First-principles data

SiHF₃ adsorbed on the NiSi (010) facet terminated by nickel and silicon (b axis shortest, c axis longest) by rev-vdW-DF2 (remark: this method missed its lab check on binding energies; some starts fell apart, so it may be short-lived) -> harmonic free energy of adsorption at 10 Pa (200 °C) 0.76 eV, harmonic free energy of adsorption at 10 Pa (300 °C) 1.00 eV, harmonic free energy of adsorption at 10 Pa (400 °C) 1.23 eV
reaction Rh(acac)3(g) + Al(CH3CH(CH2)CH3)3(g) → RhAl(s) + 3 CH2CCH2(g) + 6 C2H4(g) + 6 CO(g) + 6 H2(g), acac: acetylacetonate by r2SCAN+rVV10//rev-vdW-DF2 (remark: this method missed its lab check, putting depositions too far uphill) -> electronic reaction energy 20.01 eV, reaction free energy with each gas at 1 bar (200 °C) 3.89 eV, reaction free energy with each gas at 1 bar (300 °C) 1.04 eV, reaction free energy with each gas at 1 bar (400 °C) -1.79 eV
indium phosphide (InP), W substitutional on In (W(In)), charge +1, 2 unpaired electrons, no free-carrier scattering, 1e20 defects/cm³ by PBEsol (partly with r2SCAN force constants) + T-matrix and Boltzmann transport (remark: the same calculation in r2SCAN missed its lab check on dopants that give free carriers; leaves out scattering by the defect's spin or reorientation) -> lattice thermal conductivity at 300 K (with only the defect's mass change) 28.5 W/(m K)
CuI* + * → Cu* + I* on Cu(111), with * a surface site by rev-vdW-DF2 (remark: this method missed its lab check) -> activation barrier from the adsorbed reactant 0.12 eV, energy of the transition state relative to the gas-phase reactant -2.49 eV
α-cristobalite SiO2(101) with 4.9 Si-H per nm², reaction Si-H* + MoOCl4 → Si-(MoOCl4·H)*, 1.63 nm² cell, gas at 10 Pa by transition-state theory on HSE06-D3(BJ)//r2SCAN+rVV10 (remark: r2SCAN+rVV10 missed its lab check on sticking probabilities; with estimated vibrations) -> log10 of the rate constant of the reaction from the adsorbed state in s⁻¹ (250 °C) -1.7
β-Ga₂O₃, N interstitial (Nᵢ), charge 0, spin 1/2, about C1 symmetry, nucleus: Ga with 1 N at 1.94 Å and 5 O at 1.95 to 2.15 Å, 1.94 Å from the atom with the most spin by HSE06 (remark: the isotropic part lacks core polarization) -> isotropic ⁶⁹Ga hyperfine coupling a -111 MHz, axial ⁶⁹Ga hyperfine coupling b (A∥ = a + 2b) 2.06 MHz
amorphous InGaZnO₄ with a low mass density of 5.53 g cm⁻³, Ga atom (bonded to 4 O; 3.00 Å from the defect) at interstitial H (charge +1; as a hydroxyl; nearest metals In at 2.6 Å, Zn at 2.7 Å, In at 2.8 Å, Ga at 3.0 Å and In at 3.1 Å) by HSE06 on r2SCAN geometries (remark: such values missed their lab check; a learned potential made the glass) -> quadrupole coupling C_Q of ⁷¹Ga -14.2 MHz
Rh atom adsorbed on free-standing graphene containing a divacancy with 4 O-for-C substitutions around its edge by RPBE on r2SCAN+rVV10 geometries (remark: the same calculation in r2SCAN+rVV10 missed its lab check) -> binding energy (at its deepest site, against the free atom, positive if bound) 1.23 eV, energy relative to the free atom (at the transition state for passing through) -0.08 eV, energy relative to an adatom on the pristine sheet (at its deepest site) -0.32 eV, energy relative to an adatom on the pristine sheet (at the transition state for passing through) 0.83 eV
gas-phase reaction Ge(OiPr)4 → Ge(OiPr)3 + OiPr by ωB97M(2)//PBE0-D3(BJ) (remark: not checked against measurements) -> bond dissociation enthalpy at 298 K 402.1 kJ/mol
amorphous Ga-Zn oxide (Ga:Zn = 1:2), Zn atom (neighbours O at 1.90, 1.94 and 2.11 Å; nearest metal Ga at 2.61 Å; 5.11 Å from the defect) at an O vacancy holding one H (charge 0; as H on metal; the missing O was bonded to 1 Ga and 2 Zn; nearest metals Zn at 1.4 Å, Zn at 2.0 Å, Ga at 2.6 Å, Ga at 3.2 Å and Zn at 3.5 Å) by r2SCAN (remark: not checked against measurements; a learned potential made the glass; the isotropic part lacks core polarization; this form is never the stable one in HSE06) -> isotropic ⁶⁷Zn hyperfine coupling 219 MHz, principal ⁶⁷Zn hyperfine value (smallest in size) 204 MHz, principal ⁶⁷Zn hyperfine value (middle in size) 211 MHz, principal ⁶⁷Zn hyperfine value (largest in size) 242 MHz
a-Al₂O₃/a-InGa₃Zn₂O₈ stack, O atom (bonded to 3 Al at 1.77 to 1.87 Å; 2.4 Å from the defect's centre; 5.3 Å into the amorphous Al2O3 from the interface) at an O vacancy (charge 0; 5.2 Å into the amorphous Al2O3 from the interface) in a stack by PBEsol ΔSCF on HSE06 geometries (remark: atoms' shifts narrowly missed their lab check; one small model of the interface; includes this model's interface dipole) -> core-level O 1s binding-energy shift (relative to the mean line inside the amorphous InGa3Zn2O8 without the defect) 0.13 eV, initial-state part of the O 1s shift (relative to the mean line inside the amorphous InGa3Zn2O8 without the defect) -0.68 eV, final-state (screening) part of the O 1s shift (relative to the mean line inside the amorphous InGa3Zn2O8 without the defect) 0.81 eV
polar orthorhombic (Pca21) ZrO2 with Gd on 6.25% of the cation sites and compensating vacancies on 1.56% of the O sites, clamped to the polar phase's (111) plane at +1% biaxial strain, in its own lowest orientation, one quasi-random Zr30Gd2O63 cell by LDA (remark: not checked against measurements) -> energy relative to the polar Pca21 film 0.0 meV per formula unit
gas-phase dissociation TiCl2(OtBu) → TiCl(OtBu) + Cl by PBE0-D3(BJ)//ωB97X-D3(BJ) (remark: not checked against measurements) -> bond dissociation energy at 0 K 4.74 eV
2L SnS₂ with antiparallel AbC-AcB stacking order, sites lettered from the bottom, anions in capitals, doped by two symmetric gates, carriers at 300 K, atoms held fixed by rev-vdW-DF2 (remark: not checked against measurements) -> share of the carriers on layer 1 from the bottom with 3×10¹³ holes per cm² 0.52, share of the carriers on layer 2 from the bottom with 3×10¹³ holes per cm² 0.48, share of the carriers on layer 1 from the bottom with 1×10¹³ holes per cm² 0.55, share of the carriers on layer 2 from the bottom with 1×10¹³ holes per cm² 0.45, share of the carriers on layer 1 from the bottom with 0.3×10¹³ holes per cm² 0.57, share of the carriers on layer 2 from the bottom with 0.3×10¹³ holes per cm² 0.43
gaseous SMe⁺, triplet, cation of: methanethiyl radical by ωB97M-V//ωB97X-D3(BJ) (remark: the singlet is spin-contaminated, so the true gap is probably about twice this) -> electronic energy of the singlet relative to the triplet 0.44 eV
MoO(CH₃)Cl/Mo(110) adsorption system by RPBE//rev-vdW-DF2 (remark: the same calculation in rev-vdW-DF2 missed its lab check; some starts fell apart, so it may be short-lived) -> formation energy (against Mo(s), CH4(g), HCl(g), H2O(g) and H2(g)) -0.76 eV